{"formula": "reaction Ru(C2H5)Cp(CO)2* + H* → Ru(C2H5)(CO)2* + CpH* on Ru(0001) precovered with 7.5 H per nm²", "case": "1.59 nm² cell", "xc": "harmonic transition-state theory on rev-vdW-DF2", "remark": "this method missed its lab check on clean surfaces' barriers; a lower path, on which other bonds change too, may exist; DFT didn't follow the whole path; may be too fast, as any rise to the separated fragments isn't counted", "log10 of the forward rate constant in s⁻¹ (200 °C, per site at unit coverages)": -2.4, "log10 of the forward rate constant in s⁻¹ (300 °C, per site at unit coverages)": 0.4, "log10 of the forward rate constant in s⁻¹ (400 °C, per site at unit coverages)": 2.5}
{"formula": "the reaction CH3CH2C(O)CCCHCHCH* → CH3CH2C(O)CCCHCHC* + H* on Mo(321)", "xc": "harmonic transition-state theory on optB88-vdW//rev-vdW-DF2", "remark": "the same calculation in rev-vdW-DF2 missed its lab check on barriers", "log10 of the forward rate constant in s⁻¹ (200 °C)": 7.0, "log10 of the forward rate constant in s⁻¹ (300 °C)": 8.1, "log10 of the forward rate constant in s⁻¹ (400 °C)": 8.8, "log10 of the backward rate constant in s⁻¹ (300 °C, per site at unit coverages)": 2.4}
{"formula": "formation of acac* and Si(CH3)2* from Si(CH3)2(OC(CH3)(CHC(CH3)(O)))* on the (111) surface of iridium", "case": "acac: acetylacetonate", "xc": "harmonic transition-state theory on optB88-vdW//rev-vdW-DF2", "remark": "the same calculation in rev-vdW-DF2 missed its lab check on barriers", "log10 of the forward rate constant in s⁻¹ (200 °C)": 4.8, "log10 of the forward rate constant in s⁻¹ (300 °C)": 6.2, "log10 of the forward rate constant in s⁻¹ (400 °C)": 7.2, "log10 of the backward rate constant in s⁻¹ (300 °C, per site at unit coverages)": 8.2}
{"formula": "dissociation of adsorbed Rh(PF3) into Rh* and PF3* on Rh(111)", "xc": "harmonic transition-state theory on RPBE//rev-vdW-DF2", "log10 of the forward rate constant in s⁻¹ (200 °C)": 9.0, "log10 of the forward rate constant in s⁻¹ (300 °C)": 9.6, "log10 of the forward rate constant in s⁻¹ (400 °C)": 10.0, "log10 of the backward rate constant in s⁻¹ (300 °C, per site at unit coverages)": 10.4}